DFT results

When C on O's site with added H near the interface of amorphous HfO2 on amorphous InGaZn4O7 (0.2 Å into the amorphous HfO2 from interface 1) is calculated with TASK (remark: one site in one model; a metastable level in HSE06; the glass itself may hold the carrier; its depth differs with its charge; the same calculation in HSE06 missed its lab check), the (0/-1) charge transition level above the a-InGaZn₄O₇ VBM is 1.37 eV.